At the DFT (PBE) level, MnCoB8 [#10] (+3% biaxial strain in the (001) plane) shows a theoretical band gap of 0.00 eV.
At the r2SCAN meta-GGA level, Au2AgIn [#38] shows a theoretical band gap of 0.00 eV.